| crystal | space group | system | theory | remark | result | measured |
|---|---|---|---|---|---|---|
| cadmium iodide | No. 164 | nanosheet, 1 layer | HSE03 | - | electron effective mass 0.46 m_e | - |
| Pd6CuAl2(100) surface | No. 69 | 4.0 Å film | BLYP | doubtful: it includes the strain energy of another functional's geometry | surface energy 1.03 J/m2 | - |
| MoReS4 | C2/m | - | rev-vdW-DF2 | - | density of states within about 0.4 eV of the Fermi level 0.431 states/eV per atom | - |
| ZrSnS3Se | Cm | - | r2SCAN+rVV10 | - | calculated widest gap near the Fermi level 0.257 eV; calculated gap between filled and empty levels 0.257 eV | - |
| In5Al2P7 | P1 | Si substituting for In (site 2 of 5), 1 in 10 | SevenNet-0 (machine-learned potential) | - | substitution energy 0.09 eV | - |
| BiGaO3 | No. 26 | Sn-on-Bi substitution (Sn_Bi), 1 in 6 | DD-RSH-CAM | - | calculated gap between filled and empty levels 1.948 eV; net spin moment of the cell 1 μB; largest spin moment on one atom 0.188 μB | - |
| YSc4InN6 | No. 156 | neutral Sc vacancy (V_Sc) (site 1 of 4), 36-atom cell | DFT (r2SCAN) | - | mean outward shift of the defect site's first shell of neighbours 0.167 Å; largest shift of a host atom 0.181 Å | - |
| Hf2Ti2C3N(11-20) surface | No. 166 | 7.9 Å film | DFT-PBEsol | - | surface energy 3.44 J/m2 | - |
| Ti4VGe3(101) surface | No. 140 | 8.8 Å film | DFT (LDA) | - | density of states within about 0.2 eV of the Fermi level 1.151 states/eV per atom | - |
| CaAuAs | - | slab model of the (11-20) surface, about 11 Å thick (on the ordered crystal's own axes), with Sb for the outermost As | rev-vdW-DF2 | - | calculated band gap 0.00 eV | - |
| Bi5S8 | No. 216 | O-on-S substitution (O_S) (3-fold site), 1 in 16 | r2SCAN+rVV10 | doubtful: the cells may differ in a second way, such as a distortion that only some of them made, so their differences needn't come from the stated change | density of states within about 0.4 eV of the Fermi level 0.241 states/eV per atom | - |
| D019 PuGa3 | - | Al-on-Ga substitution (Al_Ga), 1 in 18 | DFT (LDA) | not the ground state; doubtful: it includes the strain energy of another functional's geometry | substitution energy 0.15 eV | - |
| Au3InSb2(100) surface | No. 139 | 4.0 Å film | DFT (r2SCAN) | doubtful | density of states within about 0.2 eV of the Fermi level 0.490 states/eV per atom | - |
| mercury sulfide | No. 62 | - | PBEsol+D3 | doubtful: it includes the strain energy of another functional's geometry | formation energy -0.22 eV/atom | HgS (P3121): formation enthalpy -58.2 kJ/mol (298 K, red form) |
| Mg2RhNiSb2 | C2/c | Bi substituting for Sb, 1 in 8 | OFR2 | doubtful: it includes the strain energy of another functional's geometry | substitution energy 0.62 eV | - |
| Au2Ga2Sn | No. 194 | - | PET-MAD-S 1.6 (machine-learned potential) | - | elastic constant C44 23.02 GPa; Poisson's ratio (Hill average) 0.375; longitudinal speed of sound in a polycrystal 3.248 km/s; transverse speed of sound in a polycrystal 1.450 km/s; elastic Debye temperature 178.0 K | - |